DFT results

Q: What does DD-PBE0 on HSE06 geometries give for a B–vacancy defect pair (BSi–VSi) in zinc-blende carborundum (3C polytype, charge -1, spin 1, about Cs symmetry, nucleus: Si with 4 C at 1.85 to 1.90 Å, 3.72 Å from the atom with the most spin, mean of 4 alike) (remark: the ground state is unsure; may be spin-contaminated; the isotropic part lacks core polarization)?
A: The ²⁹Si isotropic hyperfine coupling constant is 13.3 MHz and the axial component b of the ²⁹Si hyperfine tensor (A∥ = a + 2b) is 0.28 MHz.

Q: What does HSE06 give for an Au–Na defect pair (Au_{Si}–Na_{i}) in c-elemental silicon (charge +1, spin 1/2, about Cs symmetry, nucleus: Si with 3 Si at 2.28 to 2.47 Å, 1 Au at 2.49 Å and 1 Na at 2.57 Å, 3.84 Å from the atom with the most spin) (remark: the ground state is unsure; rough, as it's sensitive to the k-mesh; the isotropic part lacks core polarization)?
A: The ²⁹Si isotropic hyperfine coupling constant is 26.2 MHz and the axial component b of the ²⁹Si hyperfine tensor (A∥ = a + 2b) is 4.12 MHz.